clean rutile SnO₂ (110) surface, ordered monolayer of the phosphonic acid C8H19O3P (R-PO(OH)2 → RPO3H* + H*, R = octyl, H* on a surface anion), 3.11 molecules per nm², 2 per cell | r2SCAN+rVV10 on rev-vdW-DF2 geometries (remark: not checked against measurements; sensitive to the slab's thickness; a proton has passed between the heads, so the equation gives their average form) | SAM formation energy per molecule vs the unfunctionalized surface and gas-phase precursor (negative if exothermic) -4.28 eV
bare (10-10)-oriented AlN surface, ordered monolayer of the thiol C4H10S (R-SH → RS* + H*, R = butyl, H* on a surface anion), 2.59 molecules per nm², 2 per cell | optB88-vdW on rev-vdW-DF2 geometries (remark: not checked against measurements) | SAM formation energy per molecule vs the unfunctionalized surface and gas-phase precursor (negative if exothermic) -3.42 eV
clean Cu(100), ordered monolayer of the phosphonic acid C11H26NO3P (R-PO(OH)2 → RPO3H* + ½ H2, R = 11-aminoundecyl), 4.51 molecules per nm², 2 per cell | r2SCAN+rVV10 on rev-vdW-DF2 geometries (remark: not checked against measurements) | SAM formation energy per molecule vs the unfunctionalized surface and gas-phase precursor (negative if exothermic) -3.04 eV | work function of the bare surface 4.65 eV
bare Pt(111), ordered monolayer of the alcohol C8H18O (R-OH → RO* + ½ H2, R = octyl), 4.28 molecules per nm², 2 per cell | optB88-vdW on rev-vdW-DF2 geometries (remark: not checked against measurements) | SAM formation energy per molecule vs the unfunctionalized surface and gas-phase precursor (negative if exothermic) -0.47 eV
uncoated wurtzite-phase ZnO (10-10), ordered monolayer of the sulfonic acid C18H38O3S (R-SO3H → RSO3* + H*, R = octadecyl, H* on a surface anion), 2.39 molecules per nm², 2 per cell | r2SCAN+rVV10 on rev-vdW-DF2 geometries (remark: not checked against measurements) | SAM formation energy per molecule vs the unfunctionalized surface and gas-phase precursor (negative if exothermic) -4.36 eV
bare monoclinic HfO₂(001) substrate, ordered monolayer of the thiol C7H8S (R-SH → RS* + H*, R = benzyl, H* on a surface anion), 3.79 molecules per nm², 2 per cell | r2SCAN+rVV10 on rev-vdW-DF2 geometries (remark: not checked against measurements; the surface may rebuild to a lower form) | SAM formation energy per molecule vs the unfunctionalized surface and gas-phase precursor (negative if exothermic) -2.14 eV
bare tetragonal SrTiO3(001), TiO2-ended, ordered monolayer of the phosphonic acid C4H11O3P (R-PO(OH)2 → RPO3H* + H*, R = butyl, H* on a surface anion), 3.3 molecules per nm², 1 per cell | BEEF-vdW on rev-vdW-DF2 geometries (remark: not checked against measurements) | SAM formation energy per molecule vs the unfunctionalized surface and gas-phase precursor (negative if exothermic) -2.90 eV
bare anatase TiO2(101), ordered monolayer of the phosphonic acid C7H9O3P (R-PO(OH)2 → RPO3H* + H*, R = benzyl, H* on a surface anion), 5.17 molecules per nm², 2 per cell | rev-vdW-DF2 (remark: not checked against measurements; protons moved, so the layer isn't quite the equation's product) | SAM formation energy per molecule vs the unfunctionalized surface and gas-phase precursor (negative if exothermic) -1.94 eV | reaction energy per unit area relative to the uncoated surface and gas-phase molecules (negative = favorable) -10.0 eV/nm²